Computed values

Compound & Case & Method & Remark & Average change in lanthanum 3d binding energy from its perfect-crystal value for 2 atoms 2.8 Å from the defect center (initial-state approximation) [eV] & La 3d binding energy shift relative to defect-free bulk in the initial-state approximation (single atom 4.0 Å from the defect centre) [eV] & La 3d binding energy shift relative to defect-free bulk in the initial-state approximation (single atom 5.7 Å from the defect centre) [eV] & La 3d binding energy shift relative to defect-free bulk in the initial-state approximation (single atom 5.8 Å from the defect centre) [eV] \\
\hline
A-type La$_{2}$O$_{3}$ & Hf–Hf complex (Hf$_{\mathrm{La}}$–Hf$_{\mathrm{La}}$), defect charge 0, O site with CN = 4, host d(O–La) = 2.37–2.45 Å & r2SCAN & such values missed their lab check, which had only other elements & 0.18 & 0.03 & -0.38 & -0.38 \\